When an O atom (bonded to C; 4.1 Å above the adsorbate-free surface's top heavy atom) of intact adsorbed W(CO)6 on clean Si(100)-p(2×2) with buckled dimers (areal coverage of 0.85 per square nanometer) is calculated with PBEsol ΔSCF on r2SCAN+rVV10 geometries (remark: its lab check passed, but had no case like this; at best metastable, as a reacted form is lower; less sure, as electrons probably drifted into a level that the hole pulls down), the BE(O 1s) relative to E_vac of the surface prior to adsorption (single-line experimental calibration) is 538.75 eV.